First-principles data

cubic In3Pb in No. 221
functional: r2SCAN+rVV10
crystal density: 8.46 g/cm³
cohesive energy (E_coh): 2.74 eV per atom
DOS at the Fermi level: 0.435 per eV per atom

cubic cesium tin bromide in No. 221
functional: a symmetry test for piezoelectricity
abs(d33): 0.0 pC/N
largest squared coupling factor of the longitudinal thickness mode: 0.0 %
piezoelectric charge coefficient d33 along the direction of its maximum: 0.0 pC/N
e33,max: 0.00 C/m²
g33,max: 0 mV m/N
piezoelectric d coefficient for hydrostatic loading: 0.0 pC/N

monoclinic TlICl in No. 15
functional: HSE06
calculated Eg: 1.88 eV

rhombohedral LiIn(CO3)2 in No. 148
functional: HSE06
cell volume per atom: 10.1 Å³/atom